DFT results

TASK run on C atom in an interstitial position near the boundary between nitrided SiO2 and 4H-SiC polar faces, 1.8 Å into the amorphous SiO2 from interface 1, the Si face, (0001), of 4H-SiC against nitrided SiO2, bonded to 1 C + 1 H at charge +2, bonded to 1 C + 2 Si at charge -2 (remark: one site in one model; one charge is only metastable; the defect moves or rebonds away from this site; the same calculation in HSE06 missed its lab check) finished: E_t − E_v (0/-1), 4H-SiC = 3.26 eV